Computed values

- CeCoSi [P4/nmm]: CHGNet 0.3.0 (machine-learned potential) atomic volume 18 A^3/atom
- Ca2SSe [I-42d]: AM05 heat of formation -1.9 eV per atom
- GeC [P3m1]: TPSS (remark: doubtful: it includes the strain energy of another functional's geometry) heat of formation 0.8 eV per atom
- Zn8AlGa [C2/m], -1% biaxial strain in the (001) plane: DFT (r2SCAN) lattice constant a 22.04 Å, length of lattice vector b 2.825 Å, lattice constant c 4.713 Å, theoretical density 7.024 g/cc, mean nearest-neighbour (NN) spacing 2.654 Å, shortest Zn–X distance (X in the first shell) 2.628 Å
- wurtzite-derived ZnSiN2, sheared by +5.4% between the [100] and [010] axes: DD-RSH-CAM strong optical absorption onset E_onset at 10 μm⁻¹ 6.678 eV, optical reflectance for 589 nm light 11.97 %, index of refraction at 589 nm 2.058, 589 nm extinction coefficient 0.000, index of refraction at 193 nm 2.535, 193 nm extinction coefficient 0.125 [measured: ZnSiN2 (Pna21): refractive index = 2.18 (film, at 676.4 nm, in the basal plane, TM guided mode, assumed to be n_y)]
- MnRu2Zn [Fm-3m]: MACE-MPA-0 (machine-learned potential) (remark: not the ground state; without LO-TO splitting) ω_max(Γ) 226 cm⁻¹
- Sr2Ru2CP2 [C2/m], fixed Sr2Fe2CP2 cell: DFT (r2SCAN) mean nearest-neighbour (NN) spacing 2.232 Å, mean radius of the first coordination shell around the ruthenium site 1.833 Å
- Ca2TiSnO6 [Fm-3m], fixed Pb2TiSnO6 cell: DFT-PBEsol (remark: doubtful) average electron effective mass 2.28 m0
- Hf3Pt2NiAl3 [P-62m]: DFT (LDA) electronic DOS in a window of about ±0.2 eV centered on the Fermi energy 0.281 states/eV per atom
- ScInAl2O6 [Cm]: DFT (r2SCAN) atomic volume 11 A^3/atom
- Zr3S2Se2Te2 [P3m1], P3m1 ordering, 33% unlike pairs: HSE06+D3(BJ) calculated band-gap energy 0.0 eV
- HfZrRuCo [F-43m]: WC electronic DOS in a window of about ±0.2 eV centered on the Fermi energy 0.591 states/eV per atom, mean Fermi velocity ⟨v_F⟩ 3.950 10⁵ m/s, spin polarisation of the electronic states near the Fermi level 36.85 %, largest atomic spin magnetic moment 0.980 μB
- Pd3SeS3Te2 [P3m1]: vdW-DF3-opt2 calculated band-gap energy 0.0 eV
- Zn3Pt2Ga4 [C2/m]: PET-OMat-S (machine-learned potential) lowest zone-centre optic mode frequency (negative when imaginary) -54.69 cm⁻¹
- TaRe3S5Te3 [P3m1]: rev-vdW-DF2 heat of formation -0.4 eV per atom
- Mg2STe [P-4m2]: DFT-PBEsol atomic volume 27 A^3/atom
- Ti2W5 [C2/m], under uniaxial strain of -1.6% in the [010] direction: PET-OMat-S (machine-learned potential) atomic volume 16 A^3/atom
- CsInZnSe2 [Cmme]: DFT (r2SCAN) atomic volume 34 A^3/atom
- Ba3GeO5 [P-43m]: DFT-PBEsol (remark: without LO-TO splitting) ω_max(Γ) 718 cm⁻¹
- Ta5WV4 [P4/mmm]: AM05 (remark: doubtful: it includes the strain energy of another functional's geometry) heat of formation 0.0 eV per atom
- Sr2CoPd3Ga4 [P-4m2]: DFT (LDA) net magnetization 0.0 μB/atom
- NaGaTe2 [P-4m2]: mBEEF strong optical absorption onset E_onset at 10 μm⁻¹ 2.666 eV, optical reflectance for 589 nm light 21.81 %, index of refraction at 589 nm 2.743, 589 nm extinction coefficient 0.150, index of refraction at 193 nm 2.134, 193 nm extinction coefficient 1.969
- IrPtCuAl3 [Pmm2]: WC (remark: doubtful: it includes the strain energy of another functional's geometry) heat of formation -0.2 eV per atom
- ZnSe [P42/mnm]: DFT-PBEsol calculated lowest direct band-gap energy E_dir 1.374 eV [measured: ZnSe (zincblende, F-43m): band gap = 2.82 eV (direct)]
- BaZnPb6 [P4/mmm]: DFT-PBEsol compression modulus 39 GPa
- CaIr2Al7 [I4/mmm]: DFT-PBEsol calculated band-gap energy 0.0 eV
- HfCdMg2 [P4/mmm]: BEEF-vdW lowest zone-centre optic mode frequency (negative when imaginary) 103.4 cm⁻¹
- Zn2SeTe [R3m], R3m ordering, 38% unlike pairs: DFT-PBEsol atomic volume 25 A^3/atom
- AgHf2N3 [P-3m1]: DFT-PBEsol average electron effective mass 0.61 m0
- TiMo3 [Fm-3m], at 5 GPa: WC electronic DOS in a window of about ±0.2 eV centered on the Fermi energy 0.778 states/eV per atom, mean Fermi velocity ⟨v_F⟩ 5.843 10⁵ m/s
- Pd2In3 [P-3m1], biaxial ε_∥ = +2.4%, (0001) plane: WC+SOC electronic DOS in a window of about ±0.2 eV centered on the Fermi energy 0.322 states/eV per atom
- Ga2Al2BP5 [R3m], on the lattice of Ga2Al2BAs5: HLE17 calculated lowest direct band-gap energy E_dir 0.942 eV